When the (100) facet of TiVO4 (Pmn21) (d_slab = 5.6 Å) is calculated with PBE+U (remark: doubtful: the result may owe much to the strain of another method's geometry), the conduction band minimum below the vacuum level is 4.52 eV. When the (11-20) facet of MgCdS2 (P3m1) (d_slab = 6.2 Å) is calculated with revPBE+D3, the VBM depth below vacuum is 6.20 eV. We ran PBE on the (100) facet of AgCoAl (I4mm) (d_slab = 8.7 Å) and found that its D(E) averaged from about 0.2 eV below to about 0.2 eV above EF is 0.891 states/eV per atom. When S at the B position (SB) (next to 2 B, 3 Fe and 4 Ni) in FeNiB2 (Pmn21) (site fraction 1/16) is calculated with PBE, the D(E) averaged from about 0.4 eV below to about 0.4 eV above EF is 0.515 states/eV per atom. We ran SevenNet-0 (machine-learned potential) on the (110) facet of zinc-blende HgSe (F-43m) (d_slab = 13.1 Å) and found that its surface formation energy is 0.08 J/m^2. We ran LDA on the (001) surface of LaTiGe2 (Cmcm) (4.1 Å film) and found that its WF is 3.37 eV. We ran r2SCAN on Ga2AlN3 (I-4m2) and found that its lattice constant a is 3.153 Å, its cell length c is 13.34 Å, its ρ is 5.221 g/cm³, its mean nearest-neighbour (NN) spacing is 1.919 Å and its average distance from N to its 4 nearest neighbors is 1.929 Å. When a neutral Ga-on-Sb antisite (GaSb) (next to 3 Ga and 1 In) in In2GaSbAs2 (P3m1) (36-atom simulation cell) is calculated with r2SCAN, the mean outward NN displacement Δr around the defect is -0.177 Å and the maximum host-atom displacement is 0.243 Å. When a (110) film of BaMg2N2 (about 11 Å thick (on the ordered crystal's own axes), with Sr for the outermost Ba) is calculated with HSE06, the conduction band minimum below the vacuum level is 3.00 eV. We ran PBE+D3(BJ) on Cl at the S position (ClS) (site 3 of 4) in HfZrTi2S8 (P2/m) (with 12.5% chlorine) and found that its lattice constant a is 6.005 Å, its length of lattice vector b is 3.471 Å, its cell length c is 11.41 Å, its mean distance between the dopant and its 3 nearest neighbours is 2.611 Å and its relative change in volume per atom is -0.396 %. When a neutral vacancy on the Tl sublattice (VTl) in Ti6AlTlN2 (Fm-3m) (40-atom simulation cell) is calculated with PBE, the mean outward NN displacement Δr around the defect is -0.015 Å and the maximum host-atom displacement is 0.030 Å. We ran PBEsol on the (11-20) surface of YScAlN3 (P3m1) (9.5 Å film) and found that its VBM depth below vacuum is 3.16 eV.